Calculated properties

Compound  Symmetry  Method  Result
orthorhombic BiIrS3  Pnma, #62  r2SCAN+rVV10  volume per atom 20.0 Å3/atom
trigonal SrB2O3F2  P31m, #157  G₀W₀@r2SCAN  calculated minimum direct gap minus fundamental gap from G0W0, excluding exciton binding 0.13 eV